First-principles data

Compound; Symmetry; Case; Method; Remark; Result
omega-WB2; -; -; DFT-LDA; -; DOS within ~0.4 eV of EF 0.266 states/eV per atom
ZrMo2Se8; C2/m; -; r2SCAN+D3(BJ); -; DOS within ~0.4 eV of EF 0.505 states/eV per atom
Ni3GeTe2; P6_3/mmc; -; vdW-DF3-opt2; -; DOS within ~0.4 eV of EF 0.601 states/eV per atom
HfZrTiN3; P2_1/m; -; r2SCAN meta-GGA; -; "DOS within ~0.4 eV of EF 0.344 states/eV per atom; energy relative to the P2/m ordering -5.302 meV per atom"
NbW3S4Se4; P-6m2; -; DFT-LDA; -; DOS within ~0.4 eV of EF 0.228 states/eV per atom
Fe4Co4SiGe3; Cm; -; r2SCAN meta-GGA; -; "DOS within ~0.4 eV of EF 0.601 states/eV per atom; spin polarization near EF -47.97 %"
Ta4CoCu3Al4; Amm2; -; MS-PBEl; -; DOS within ~0.4 eV of EF 0.710 states/eV per atom
V10CuAu; C2/m; +4.5% shear strain between [010] and [100]; WC; -; DOS within ~0.4 eV of EF 1.095 states/eV per atom
InSb; Cmcm; +1% biaxial strain in the (010) plane; r2SCAN meta-GGA; -; "DOS within ~0.4 eV of EF 0.386 states/eV per atom; elastic strain energy 1.467 meV per atom; ⟨σ∥⟩ (tension positive) 0.700 GPa"
PbSn4HgSe6; P2/m; +3% biaxial strain in the (010) plane; HSE06 hybrid DFT; -; DOS within ~0.4 eV of EF 0.112 states/eV per atom
Rh2Pt4In7Sn; Pm; -; HSE06 hybrid DFT; -; DOS within ~0.4 eV of EF 0.363 states/eV per atom
ScCu7O12; Im-3; -; GGA-PBEsol; -; DOS within ~0.4 eV of EF 0.435 states/eV per atom
monoclinic Nb12O29; -; +0.8% biaxial strain in the (100) plane; r2SCAN meta-GGA; -; "DOS within ~0.4 eV of EF 0.178 states/eV per atom; elastic strain energy 1.596 meV per atom; ⟨σ∥⟩ (tension positive) 2.257 GPa"
MoSi7C8; P3m1; -; GGA-PBEsol; -; DOS within ~0.4 eV of EF 0.120 states/eV per atom
V4GaS8; F-43m; +1.5% biaxial strain in the (001) plane, other dimensions held; LAK; -; DOS within ~0.4 eV of EF 0.670 states/eV per atom
Au6In5Bi; R32; +4.5% uniaxial strain along [1-100], other dimensions held; HSE12; -; "DOS within ~0.4 eV of EF 0.311 states/eV per atom; elastic strain energy 13.29 meV per atom; uniaxial normal stress (compression negative) 4.094 GPa"
Au6Sn2Bi3Sb; Amm2; +1.6% uniaxial strain along [001]; optB88-vdW; -; DOS within ~0.4 eV of EF 0.426 states/eV per atom
Ba2CoB2O6; R-3m; +3.6% biaxial strain in the (0001) plane; r2SCAN+SOC; doubtful: the average over energy may be far from the value at the Fermi level itself, and can even change the other way; DOS within ~0.4 eV of EF 0.247 states/eV per atom
ordered TiV2Mo0.5W0.5Ge2; Cm; -; HSE06 hybrid DFT; -; DOS within ~0.4 eV of EF 0.447 states/eV per atom
Ta8NbV5; Pm; -; GGA-PBEsol; -; DOS within ~0.4 eV of EF 1.454 states/eV per atom
HfMo3Se2Te6; P3m1; -; LAK; -; DOS within ~0.4 eV of EF 0.209 states/eV per atom
Sc5SiSe4S; C2/m; -; v2-sregTM; -; DOS within ~0.4 eV of EF 0.247 states/eV per atom
Ta5WNb6; Immm; -; GGA-PBEsol; -; "DOS within ~0.4 eV of EF 1.272 states/eV per atom; polycrystalline shear modulus in the Voigt-Reuss-Hill approximation 57.46 GPa; E_VRH 157.5 GPa; ν_VRH 0.371; longitudinal sound velocity vl (polycrystalline) 4.623 km/s; polycrystalline transverse sound velocity 2.095 km/s"
ordered TiReS1.5Te2.5; P3m1; -; r2SCAN+rVV10; -; "DOS within ~0.4 eV of EF 0.536 states/eV per atom; spin polarization near EF 16.89 %"